Calculated properties

We ran CCSD(T)//ωB97X-D3(BJ) on the metathesis reaction PtCl2(CO)2 + BH3 → PtHCl(CO)2 + BH2Cl in the gas phase (remark: not checked against measurements; its basis overbinds saddles with such heavy atoms, so the barrier is probably too low) and found that its ΔH‡(298 K) relative to separated reactants on the singlet surface is -15.4 kJ mol⁻¹. We ran scalar-relativistic CCSD(T) on a single gas-phase pair of neutral Ni and Ta atoms (pair energy minus the sum of the isolated-atom energies, lowest state found) (remark: not checked against measurements) and found that its interaction energy ΔE_int at 0.35 Å is 7311.9 eV and its interaction energy ΔE_int at 0.7 Å is 706.4 eV. When the Si(OH)2F-OSiH3 + 2 HF reaction (aqueous, Si-O cleavage, SiO2 cluster model) (3 additional explicit water molecules, 1 M preassociated etchant, associative pathway) is calculated with DLPNO-CCSD(T)/CBS//B3LYP-D4 plus ωB97M-V/SMD solvation (remark: this method missed its lab check), the effective activation Gibbs energy at 25 °C (maximum rise above the lowest preceding minimum, reactants included) is 55.7 kJ mol⁻¹ and the log10 k (Eyring, per bond, k in s⁻¹, 25 °C, 1 M preassociated etchant) is 3.0. When a short-circuited Rh(111)/Hf0.5Zr0.5O2(111)/Rh(111) capacitor with the film in the ferroelectric Pca2_1 phase (8 cation planes in the ordered alloy film, lattice mismatch taken up by straining the fcc rhodium, sharp-interface monodomain model, polarization relative to the cubic fluorite parent) is calculated with TASK on r2SCAN+rVV10 geometries (remark: not checked against measurements), the through-thickness electric field in the film (positive along P, negative against it) is 0.6 MV/cm. When an Au_i center in wurtzite aluminum nitride (P63mc, No. 186) is calculated with DFT (r2SCAN) (remark: the spin is unsure; a lower state may be missing), the number of unpaired electrons in the +2 charge state is 1, the number of unpaired electrons in the +1 charge state is 0.0, the number of unpaired electrons in the 0 charge state is 1, the number of unpaired electrons in the -1 charge state is 0.0, the on-site magnetic moment of Au in the +2 charge state, integrated over the PAW sphere is 0.23 μB and the on-site magnetic moment of Au in the 0 charge state, integrated over the PAW sphere is 0.25 μB. We ran a mean-field microkinetic model on optB88-vdW//rev-vdW-DF2 (worse than guessing on published processes) on the PtCl2(CO)2/SiH4 thermal ALD process for PtSi on Si-terminated PtSi(011) (b < a < c) (doses: 10 Pa for 2 s then 100 Pa for 10 s, with 5 s purges) (remark: this model missed its lab check; growth from the precursor alone may be false; the model has no sink for the precursor's carbon, so any that stays limits growth; some by-products' volatility is assumed; saturation is unsure, as dense layers rebuild the surface; a dose's limit may be the assumed depth at some temperatures) and found that its lower limit of the ALD temperature window (scanned from 50 to 400 °C) is 300 °C. When (ethylcyclopentadienyl)(pyrrolyl)ruthenium adsorbed on a full inhibitor layer of bis(dimethylamino)dimethylsilane (bound by SiMe2(NMe2)2 → SiC6H17N2* + ½ H2; 1.9 per nm²) on bare Ru(0001) (1.57 nm² cell, gas at 10 Pa) is calculated with transition-state theory on r2SCAN+rVV10 (remark: not checked against measurements; it binds more strongly between the inhibitors; rates may be too high at low temperature; with estimated vibrations), the log10 θeq of the intact molecule at 250 °C, neglecting reactions is -7.5. We ran transition-state theory on r2SCAN+rVV10 on the reaction [CH3O3S]* + Ru(EtCp)2 → EtCp* + [CH3O3S]Ru(EtCp) (Ru(EtCp)2 = bis(ethylcyclopentadienyl)ruthenium) at a full inhibitor layer of methanesulfonic acid (bound by MeSO3H + OH* → CH3SO3* + H2O; 3.4 per nm²), less one molecule per cell, on amorphous SiO2 with 4.1 OH/nm² (10 Pa gas pressure, 1.45 nm² cell) (remark: not checked against measurements; from a constrained structure, not a true saddle; one patch of a glass that a learned potential made; the constraint may raise the top; the slab has a lower form; with estimated vibrations) and found that its lg(A/s⁻¹) for the forward reaction of the adsorbed reactant, T = 250 °C is 11.1 and its log10 of the rate constant from the adsorbed state in s⁻¹ at 250 °C is -26.3. When the gas-phase dissociation ZrCpF → ZrF + Cp is calculated with PBE0-D3(BJ)//ωB97X-D3(BJ) (remark: not checked against measurements; a ground state's spin is unsure), the 0 K bond dissociation energy is 4.87 eV. We ran DFT (r2SCAN) on Ta (Im-3m) (in tension along [221], other stresses relaxed) and found that its spacing of the Ta-Ta neighbours stretched most by the load at 0% strain in tension is 2.860 Å, its spacing of the Ta-Ta neighbours stretched most by the load at 1% strain in tension is 2.885 Å, its spacing of the Ta-Ta neighbours stretched most by the load at 2.5% strain in tension is 2.923 Å, its spacing of the Ta-Ta neighbours stretched most by the load at 5% strain in tension is 2.985 Å, its spacing of the Ta-Ta neighbours stretched most by the load at 7.5% strain in tension is 3.047 Å and its spacing of the Ta-Ta neighbours stretched most by the load at 10% strain in tension is 3.110 Å. When the reaction CCHCCHCO* → CHCCHC* + CO* on Ir(111) is calculated with harmonic transition-state theory on r2SCAN+rVV10//rev-vdW-DF2 (remark: the same calculation in rev-vdW-DF2 missed its lab check on barriers), the decadic logarithm of the forward rate coefficient in s⁻¹ at 200 °C is 6.1, the decadic logarithm of the forward rate coefficient in s⁻¹ at 300 °C is 7.4, the decadic logarithm of the forward rate coefficient in s⁻¹ at 400 °C is 8.4 and the log₁₀(k_−1/s⁻¹), reverse step, per site with θ = 1 for each reacting adsorbate, T = 300 °C is -0.9. We ran DFT (PBEsol) on the band of the Ti-F stretch of F bonded to Ti (mixed with the motion of the slab's own bonds; one mode per cell) on fluorinated rutile TiO2(110), with 5.2 terminal F and 5.2 bridging F per nm² (1.1 nm² cell) (remark: one of several forms of this termination) and found that its d_avg of the bonds involved in the stretching mode is 1.754 Å. We ran transition-state theory on CCSD(T)//PBE0-D3(BJ) on the gas-phase reaction HfCp2Me2 + NH3 → HfCpMe2(NH2) + CpH (remark: not checked against measurements; the barrier from the reactants' complex may be much higher) and found that its base-10 logarithm of the per-molecule reaction rate in s⁻¹ at 200 °C and p(co-reactant) = 100 Pa is -13.6, its base-10 logarithm of the per-molecule reaction rate in s⁻¹ at 300 °C and p(co-reactant) = 100 Pa is -10.8 and its base-10 logarithm of the per-molecule reaction rate in s⁻¹ at 400 °C and p(co-reactant) = 100 Pa is -8.7. When Si-Si bond scission in adsorbed Si2 to give 2 Si* on Rh(211) is calculated with RPBE//rev-vdW-DF2 (remark: an adsorbate's atoms are at most weakly bonded to each other; the barrier may be too low, as DFT didn't follow the whole path), the transition-state energy relative to the adsorbed reactant is 0.56 eV. When a-In-Ga-Zn-O (In:Ga:Zn = 4:2:3) containing an O_i defect (at a site where it rests at charge 0 as a peroxide ion, with O bonded to Ga at 1.96 Å, Zn at 2.07 Å, and O bonded to Zn at 2.19 Å, In at 2.29 Å, In at 2.37 Å) is calculated with hybrid DFT (HSE06) (remark: a learned potential made the glass; not checked against measurements, and a related check on crystals missed; the RPA puts such levels lower in energy; one site in one model), the charge-state transition level (−2/0) under the CBM is 0.44 eV. When a Ga atom (bonded to 4 O at 1.80 to 1.91 Å) in amorphous InGaZnO4 with a low mass density of 4.75 g cm⁻³ (quenched, defect-free, sample ID 6) is calculated with LAK on r2SCAN geometries (remark: such values missed their lab check; a learned potential made the glass), the ⁷¹Ga quadrupole coupling constant (C_Q) is -24.9 MHz. We ran DFT (r2SCAN) on an In atom (bonded to 5 O; 3.67 Å from the defect) at an O vacancy holding two H (charge +2; as one H on metal and a hydroxyl; the missing O was bonded to 4 In; nearest metals In at 2.1 Å, In at 2.2 Å, In at 2.3 Å, In at 2.7 Å and In at 3.6 Å) in amorphous phase of In-Ga-Zn-O with 4:1:1 cation stoichiometry (remark: not checked against measurements; a learned potential made the glass; includes a lasting rearrangement of the glass; without the cell's charged background, about 0.2 eV higher per unit of positive charge; with the core hole its sign may differ) and found that its ΔEB(In 1s, initial state) with respect to the pristine-film In average is -0.23 eV and its ΔEB(In 1s, initial state) with respect to the same site in the defect-free cell is 0.05 eV. When CO adlayer on the Ni/Si-terminated NiSi(111) surface (1.16 nm² of surface per periodic cell) is calculated with rev-vdW-DF2 (remark: not checked against measurements), the mean adsorption energy (per adsorbate, negative for favorable adsorption) at a surface density of 0.9 nm⁻² is -1.07 eV, the mean adsorption energy (per adsorbate, negative for favorable adsorption) at a surface density of 3.5 nm⁻² is -1.21 eV, the mean adsorption energy (per adsorbate, negative for favorable adsorption) at a surface density of 5.2 nm⁻² is -1.23 eV, the mean adsorption energy (per adsorbate, negative for favorable adsorption) at a surface density of 6.9 nm⁻² is -1.08 eV, the mean adsorption energy (per adsorbate, negative for favorable adsorption) at a surface density of 8.6 nm⁻² is -0.97 eV and the mean adsorption energy (per adsorbate, negative for favorable adsorption) at a surface density of 10.4 nm⁻² is -0.86 eV. When the gas-phase dissociative ionization e⁻ + Si(OH)3(OEt) → Si(OH)3⁺ + OEt + 2 e⁻ is calculated with PBE0-D3(BJ)//ωB97X-D3(BJ) (remark: not checked against measurements; a structure keeps a stray imaginary mode), the minimum energy thermochemically required for the reaction at 0 K is 11.79 eV. We ran LAK + Boltzmann transport with a constant relaxation time on Ta5Ge3B (P63/mcm, No. 193) (r2SCAN lattice parameters and atomic positions) (remark: the same calculation in r2SCAN missed its lab check on Hall coefficients for a constant mean free path; a component's sign depends on the scattering that is assumed) and found that its low-field ordinary Hall constant at 295 K for a field applied along the a direction (positive if hole-like) is -6.64 ×10⁻¹⁰ m³/C, its ordinary weak-field Hall coefficient at 295 K with the field along the c axis (negative for electron-like carriers) is -2.61 ×10⁻¹⁰ m³/C and its directional mean of the ordinary Hall coefficient for ωcτ ≪ 1 at 295 K (RH < 0 for electrons) is -5.30 ×10⁻¹⁰ m³/C. We ran r2SCAN-D4/SMD//B3LYP-D4 on the cleavage of the Si–O bond by aqueous OH⁻ in the Si(OH)2F-OSiH3 cluster model of SiO2 (1 further explicit water, etchant at 1 mol/L, associative path) (remark: this method missed its lab check; with so few waters the separated reactants lie too high, so the etchant seems too reactive) and found that its effective activation Gibbs energy at 25 °C (maximum rise above the lowest preceding minimum, reactants included) is 47.8 kJ mol⁻¹ and its log10 of the pseudo-first-order Eyring rate constant per bond in s⁻¹ at 25 °C and 1 mol/L etchant is 4.4. We ran r2SCAN on r2SCAN+rVV10 geometries on a free-standing (001) slab of polar orthorhombic (Pca21) Hf0.5Zr0.5O2 with 6 cation layers ([001] polar axis, layer-by-layer Hf/Zr ordering, HCl adsorption on both faces (1 per face per 26 Å²), faces assigned by as-cut polarity) (remark: not checked against measurements) and found that its relative energy of the parent bulk polymorph, referenced to bulk monoclinic P21/c is 55.3 meV per cation. When a C atom (bonded to 2 H, C and S) of intact adsorbed EtSH on amorphous HfO2 with 6.7 OH groups/nm² (adsorbate coverage of 0.84 per nm²) is calculated with r2SCAN ΔSCF on r2SCAN+rVV10 geometries (remark: its lab check passed, but had no case like this; one small patch, and a learned potential made the glass), the C 1s XPS binding energy referred to the vacuum level of the surface before adsorption and calibrated to a single measured peak is 290.41 eV. When an inhibitor layer of ethanol (bound by EtOH → C2H5O* + H*, opening a bond of the surface) on a-Si3N4 with an areal density of 4.3 per nm² for NH2 and 4.3 per nm² for NH (cell footprint 1.16 nm²) is calculated with HSE06-D3(BJ)//r2SCAN+rVV10 (remark: r2SCAN+rVV10 missed its lab check on layers' densities and losses; one more molecule would fit; one patch of a glass that a learned potential made; sensitive to the site; the slab has a lower form; this layer may not form), the maximum coverage before sites run out or added molecules gain over 1.0 eV less than the first is 1.7 molecules per nm².